Computed values

bare Ta(110), B atom (in BCl; bonded to Cl, and to 4 Ta of the surface) of reacted BCl3 (split into BCl (on Ta) and 2 × Cl (on Ta)), coverage 0.81 per nm² / r2SCAN+rVV10 (remark: other products may be lower) / bond length B-Cl 1.77 Å / shortest bond length B-Ta (to the surface) 2.23 Å / longest bond length B-Ta (to the surface) 2.72 Å / height above the adsorbate-free surface's top heavy atom 1.5 Å